compound & symmetry & system & theory & result & measured \\
\hline
AlCsMo$_2$O$_8$ & P-3m1 & - & DFT-r2SCAN & electron self-trapping energy 0.86 eV; separation between the self-trapped electron level and the bottom of the conduction band 1.99 eV; depth of the self-trapped electron level on Mo 1.99 eV & - \\
Ba$_2$MnNbO$_6$ & I4/mmm & neutral O vacancy & DFT-r2SCAN & net magnetic moment of the vacancy supercell relative to the pristine supercell 0.56 μ_B & - \\
In2CrGeO8 & Amm2 & - & DFT-PBE & net spin moment 0.00 Bohr magnetons per atom & - \\
PbBr2 & P-3m1 & - & r²SCAN+rVV10 & formation enthalpy -1.02 eV atom⁻¹ & PbBr2 (Pnma): formation enthalpy = -277.4 kJ/mol (298 K) \\
AgSiY & Pnma & - & DFT-PBEsol & net spin moment 0.00 Bohr magnetons per atom & - \\
As$_7$Tc$_3$(211) surface & Im-3m & alternative slab cut & DFT-r2SCAN & surface formation energy 0.86 J m⁻² & - \\
CuSe & R-3m & - & DFT-r2SCAN & calculated electronic band gap 0.00 eV & - \\
Ruddlesden-Popper SrLa2Al2O7 & I4/mmm & - & TASK & calculated direct–fundamental bandgap difference (TASK) 0.29 eV & - \\
CaH$_{14}$La$_4$ & I4/m & element: H, temperature: 600, vacancies: 2 & PET-MAD, by classical dynamics & base-10 logarithm of the hydrogen tracer diffusivity D* (or its upper bound) at 600 K and 2% vacancies on the H sublattice, by MD using a universal MLIP -5.49 cm²/s; log10 partial ionic conductivity of hydrogen at 600 K with 2% of H sites unoccupied (MD with a universal ML force field, value or upper bound) -0.05 S/cm; activation energy for H diffusion with 2% H vacancies from MD with a universal potential 0.29 eV & - \\
BiHf$_2$(001) surface & C2/m & - & r²SCAN+rVV10 & surface formation energy 0.80 J m⁻² & - \\
Tl2ZnI4 & P21/m & - & r²SCAN+rVV10 & density ρ 6.04 g/cm³; ΔE vs. competing phases 5 meV/atom; cohesion energy 2.45 eV atom⁻¹ & - \\
As1 Cl1 F4 & Imm2 & - & r²SCAN+rVV10 & V/N 18.1 Å³ per atom & - \\